Simulation summary

## amorphous SiO2 with 4.1 OH/nm², reaction [C6H4N3]* + Mo(CO)6 → [C6H4N3]Mo(CO)5* + CO at a full inhibitor layer of benzotriazole (bound by benzotriazole + OH* → C6H4N3* + H2O; 2.1 per nm²), less one molecule per cell,, 1.45 nm² periodic slab model
ωB97M-V//r²SCAN+rVV10 results
remark: not checked against measurements; from a constrained structure, not a true saddle; one patch of a glass that a learned potential made; the reference layer relaxed to a lower form; the slab has a lower form
saddle-point energy relative to the isolated reactants: 0.88 eV
E_TS − E_IS, with the adsorbed state as initial state (IS): 1.52 eV

## a-Si3N4 surface bearing 4.3 NH2 groups and 4.3 NH groups per nm², reaction Ru(tmm)(CO)3 → Ru(tmm)(CO)2* + CO (Ru(tmm)(CO)3 = tricarbonyl(trimethylenemethane)ruthenium) at a full inhibitor layer of 2,2,6,6-tetramethyl-3,5-heptanedione (enol) (bound by Hthd + NH2* → C11H19O2* + NH3; 1.7 per nm²), 1.16 nm² periodic slab model
r²SCAN+rVV10 results
remark: not checked against measurements; from a constrained structure, not a true saddle; its edge-sharing tetrahedra may be unusually reactive; one patch of a glass that a learned potential made; the slab has a lower form
saddle-point energy relative to the isolated reactants: 4.60 eV
E_TS − E_IS, with the adsorbed state as initial state (IS): 5.12 eV
inhibitor-induced shift in transition-state energy (inhibited minus uninhibited surface, each at its best site): 3.68 eV

## a-Al2O3, reaction Al-O + HF → Al-F + H-O of one molecule with one Al-O bond, one bond selected for low E_TS, r = 1.85 Å, CN(attacked Al) = 5 O, CN(leaving O) = 3 Al, θ(Al–O–Al) = 92° and 145° relative to the bond
rev-vdW-DF2 on r²SCAN+rVV10 geometries results
remark: barely checked against measurements; a learned potential made the glass; probably about 0.2 eV too low, to judge by coupled cluster on molecules; the search is unsure in glasses with a metal; the attacked bond doesn't fully break
E(TS) − E(free molecule) − E(empty glass): -0.30 eV
barrier to reaction from the molecule's energetically most favourable state beside the bond: 0.08 eV

## clean (0001) surface of ruthenium, reaction Ru(tmm)(CO)3 → Ru(tmm)(CO)3* (between the inhibitors; Ru(tmm)(CO)3 = tricarbonyl(trimethylenemethane)ruthenium) at a full inhibitor layer of acetylacetone (enol) (bound by Hacac → C5H7O2* + ½ H2; 2.5 per nm²), less one molecule per cell,, 1.57 nm² periodic slab model
rev-vdW-DF2//r²SCAN+rVV10 results
remark: not checked against measurements; the top may be a constrained point on the way into the layer
saddle-point energy relative to the isolated reactants: -0.32 eV
E_TS − E_IS, with the adsorbed state as initial state (IS): 0.32 eV

## clean (110) surface of tungsten, reaction MoOCl4 → MoOCl3* + Cl* at a full inhibitor layer of butanal (bound by butanal → C4H7O* + ½ H2; 4.0 per nm²), 1.48 nm² periodic slab model
r²SCAN+rVV10 results
remark: not checked against measurements; the inhibitors move aside, over an unknown barrier; the top may be a constrained point on the way into the layer
saddle-point energy relative to the isolated reactants: -1.20 eV